First-principles data

| crystal | space group | case | functional | remark | result |
|---|---|---|---|---|---|
| reaction [HfCl2(OH)2(H2O)2](aq) ⇌ [HfCl2(OH)3(H2O)]⁻(aq) + H⁺(aq) | - | - | PBE0-D3(BJ)/SMD//B3LYP-D4 with 12 explicit outer waters | the same calculation in ωB97M-V/SMD missed its lab check; the method's mean absolute error on like measurements is 2.2 log units | acid dissociation constant (pKa) at 25 °C 3.6 |
| Y-O bond breaking by F⁻(aq) in Y2O3 modeled as an Y(OH)F(H2O)-OY(OH)2(H2O) cluster | - | 3 additional explicit waters, etchant concentration 1 mol/L, via initial coordination of the entering group to the metal | ωB97M-V/SMD//B3LYP-D4 | this method missed its lab check; the change with temperature is unreliable; the metal has fewer neighbors than in many solids, so may react far more easily than its film; the metal may hold too few waters; ωB97M-V's barriers on metals are below measured ones; forms with a further bridge, which can be much lower, were left out | Δ‡G at 80 °C (greatest increase from the reactants or any preceding local minimum) 46.6 kJ/mol; decadic logarithm of the Eyring–Polanyi rate per bond in s⁻¹ at 80 °C with etchant at 1 mol dm⁻³ 6.0 |
| H adsorbed on clean Ru(0001), coverage 5.3 nm⁻² | - | removal of one surface atom as Ru(g), cell area 0.76 nm² | r²SCAN+rVV10 | not checked against measurements; an upper bound | ΔE_rem (minimum over sites found, any ligands supplied by the surface) 8.14 eV |
| Al-decorated Σ3(111)/[1-10] coherent twin GB in fcc-Ir | - | taking the place of iridium atoms, 3.12 solute atoms per square nanometre | DFT (r2SCAN) | - | min. Al-Ir interatomic distance, d_min 2.70 angstrom; Al solute Bader net charge 2.30 e; solute-induced expansion normal to the boundary (relative to the clean boundary) -0.01 angstrom |
| the gas-phase ion-pair formation e⁻ + ZnH(CF3) → Zn(CF3)⁺ + H⁻ + e⁻ | - | - | B2GP-PLYP-D3(BJ)//ωB97X-D3(BJ) | not checked against measurements | E_th (thermochemical, 0 K) 10.97 eV |
| gaseous SiClBrI2 | - | name: bromochlorodiiodosilane | binary-encounter-Bethe (BEB) theory on Hartree-Fock orbitals with an ωB97M-V threshold | not checked against measurements | σ_max (total electron-impact ionization) 19.2 Å²; electron energy at the ionization cross section maximum 60 eV |
| cubic nickel disilicide | No. 225 | freestanding 4.04-nm-thick (111)-oriented thin film, 39 atomic planes, both surfaces ending in Si 0.78 Å above the adjacent Ni plane as cut | DFT (r2SCAN) | not checked against measurements | excess energy with respect to bulk at 0 K 0.046 eV atom⁻¹; (E − E_bulk)/A at 0 K (A the nominal surface area) 1.14 J/m² |
| reaction SiH* → H* + Si* on Ni/Si-terminated NiSi(010) (axes b < a < c) | - | - | harmonic transition-state theory on optB88-vdW//rev-vdW-DF2 | the same calculation in rev-vdW-DF2 missed its lab check on barriers | log₁₀ of the forward rate constant k_f (s⁻¹) at 200 °C 11.3; log₁₀ of the forward rate constant k_f (s⁻¹) at 300 °C 11.5; log₁₀ of the forward rate constant k_f (s⁻¹) at 400 °C 11.7; log10 k_b (s⁻¹ per site, unit coverages) at 300 °C 11.1 |
| Si | Fd-3m | interstitial O at the intrinsic stacking fault on (111), charge 0 | HSE06 on r²SCAN geometries (VASP) | not checked against measurements | E_seg at the most favorable fault site, negative for attraction to the fault -0.010 eV |
| aqueous conversion of [Ni(C4H13N3)(H2O)3]²⁺ (octahedral, triplet, ligand bound by 3 amine N) to [Ni(C4H13N3)(H2O)2]²⁺ (square pyramidal, triplet, ligand bound by 3 amine N) | - | balanced by liquid water; ligand, in any protonation state: diethylenetriamine | ωB97M-V/SMD//B3LYP-D4 with no outer waters | not checked against measurements | standard Gibbs energy difference (products − reactants) at 25 °C 17.3 kJ/mol |
| Ni(acac) adsorbed on Al/Ni-terminated NiAl(110) precovered with 6.4 O per nm² | - | 0.94 nm² cell, acac: acetylacetonate | r²SCAN+rVV10//rev-vdW-DF2 | the same calculation in rev-vdW-DF2 missed its lab check on clean surfaces; the surface itself rearranges; the search may have missed a lower arrangement of the layer | E_f (vs. Ni(s), CH4(g), H2O(g), H2(g)) 4.96 eV; shift in adsorption energy vs. the clean surface (positive if weaker) -0.24 eV |
| the reaction C2H5* → CH3CH* + H* on Si-terminated IrSi(011) (axes b < a < c) | - | - | r²SCAN+rVV10//rev-vdW-DF2 | the same calculation in rev-vdW-DF2 missed its lab check | transition-state energy relative to the adsorbed reactant 1.02 eV |
| interfacial H in the Cu(111)/TaN(111) coincidence cell (rocksalt TaN terminated by Ta) | - | one solute per 0.72 nm² of interface, lattice-matched at 13:9 surface cells with a 13.9° twist, mismatch strain of -2.3% and -2.3% taken up by TaN | RPBE | the same calculation in r2SCAN missed its lab check; an idealized interface, with no sites tried inside the TaN; the partner has distorted; the conductor would break within itself first | effect of solute on work of separation, per solute atom, Rice-Wang (positive = cohesion-enhancing, negative = embrittling), TaN-side fracture surface carrying the solute -1.06 eV |
| CuAl2 | I4/mcm | Ge migration by the vacancy mechanism, on Al's site, paired with a vacancy of Al | optB86b-vdW on r²SCAN geometries | the same calculation in r2SCAN missed its lab check | activation energy for diffusion with a frozen-in vacancy concentration 0.50 eV |
| amorphous Al2O3 with 7.2 OH per nm² | - | reaction [C2H3O2]* + WCl5 → Cl* + [C2H3O2]WCl4* at a full inhibitor layer of acetic acid (bound by AcOH + OH* → C2H3O2* + H2O; 5.4 per nm²), 1.11 nm² cell, gas at 10 Pa | transition-state theory on HSE06-D3(BJ)//r²SCAN+rVV10 | not checked against measurements; from a constrained structure, not a true saddle; one patch of a glass that a learned potential made; other bonds change too; the product can fall back, so it assumes a further step that takes 1 s; the reference layer relaxed to a lower form; the slab has a lower form; with estimated vibrations | common logarithm of the net per-site reaction rate in s⁻¹ at 250 °C, competition from other reactions ignored -12.3; common logarithm of the net per-site reaction rate in s⁻¹ at 400 °C, competition from other reactions ignored -12.5; common logarithm of the net per-site reaction rate in s⁻¹ at 550 °C, competition from other reactions ignored -12.8 |
| the reactant complex of the gas-phase reaction WCl5 + Si(O)(OSiH3)2 → W(OSiCl(OSiH3)2)Cl4 | - | doublet; second reactant: a molecular model of a silanone, which is an Si=O; surface modeled: silica | ωB97X-D3(BJ) | - | excess of spin-up over spin-down electrons on the first reactant's atoms 0.98 |
| MoCl5(NH2) → MoCl4(NH2) + Cl (gas phase) | - | - | PBE0-D3(BJ)//ωB97X-D3(BJ) | not checked against measurements | 0 K bond dissociation energy 1.12 eV |
| wurtzite AlN | P63mc | B on Al's site next to a vacancy of N, charge +3 | DFT (r2SCAN) | - | q_Bader(Al) averaged over 2 atoms 3.5 Å from the defect center 2.40 e; q_Bader(Al) averaged over 2 atoms 3.7 Å from the defect center 2.40 e; q_Bader(N) for one atom 5.3 Å from the defect center -2.43 e |
| polar Pca2₁ phase of HfO2 with 6.25 cat.% Sn | - | (111)-oriented film, ε = 0% (biaxial), one Hf30Sn2O64 special quasirandom structure, monodomain, x1 along the long cell axis, x3 along P referenced to fluorite | r²SCAN+rVV10 | - | e33 (clamped-ion) 0.60 C/m²; ionic contribution to the piezoelectric coefficient e33 -2.24 C/m²; C33 at fixed internal atomic coordinates 454 GPa |
| gaseous InMe2(iPr) | - | name: isopropyldimethylindium | binary-encounter-Bethe (BEB) theory on Hartree-Fock orbitals with an ωB97M-V threshold | not checked against measurements | total ionisation cross section σ_ion for 10 eV electrons 0.392 Å²; total ionisation cross section σ_ion for 12 eV electrons 1.08 Å²; total ionisation cross section σ_ion for 15 eV electrons 2.66 Å²; total ionisation cross section σ_ion for 20 eV electrons 6.85 Å²; total ionisation cross section σ_ion for 30 eV electrons 12.7 Å²; total ionisation cross section σ_ion for 50 eV electrons 17.6 Å² |
| a Ge dangling bond (backed by three Ge) near the interface of GeO2 on Ge(001) | - | 1.5 Å into the Ge from interface 2, total charge +1, reaction: Ge-H → bare Ge + H in a nearby bond | hybrid DFT (HSE06) | one path at one site in one model; more than one step, with one saddle converged; a carrier stays in the bands, so the reacting atoms have another charge; not checked against measurements | activation energy of the forward reaction 1.77 eV |
| Mo/N-terminated β-Mo2N(001) with an adsorbed layer of CN | - | A = 1.08 nm² | rev-vdW-DF2 | not checked against measurements | average formation energy ΔE_form per adsorbed species at 0.9 adsorbates/nm², with gaseous CH4, NH3 and H2 as references 1.07 eV; average formation energy ΔE_form per adsorbed species at 1.9 adsorbates/nm², with gaseous CH4, NH3 and H2 as references 1.13 eV; average formation energy ΔE_form per adsorbed species at 3.7 adsorbates/nm², with gaseous CH4, NH3 and H2 as references 1.21 eV; average formation energy ΔE_form per adsorbed species at 5.6 adsorbates/nm², with gaseous CH4, NH3 and H2 as references 1.46 eV; average formation energy ΔE_form per adsorbed species at 7.4 adsorbates/nm², with gaseous CH4, NH3 and H2 as references 1.82 eV; average formation energy ΔE_form per adsorbed species at 8.3 adsorbates/nm², with gaseous CH4, NH3 and H2 as references 1.99 eV |
| monoclinic (P21/c) ZrO2 with La on 6.25% of the cation sites and compensating vacancies on 1.56% of the O sites, with the dopants filling adjacent cation planes in turn, normal to the polar phase's c axis | - | stress-free, Zr30La2O63 cell | r²SCAN+rVV10 | - | average dynamical charge of La, Born (transverse) 4.35 e; average dynamical charge of Zr, Born (transverse) 5.28 e; average dynamical charge of O, Born (transverse) -2.65 e |
| breaking of the Ge-H bond by aqueous OH⁻ in germanium modeled as the cluster GeH(GeH3)2-H | - | extra explicit H2O: 6, etchant: 1 mol/L, pathway: direct, no adduct | PBE0-D3(BJ)/SMD//B3LYP-D4 | this method missed its lab check; ωB97M-V's barriers for Ge and SiGe are far above those from measured etch rates | Δ‡G at 25 °C (greatest increase from the reactants or any preceding local minimum) 120.9 kJ/mol; decadic logarithm of the Eyring–Polanyi rate per bond in s⁻¹ at 25 °C with etchant at 1 mol dm⁻³ -8.4 |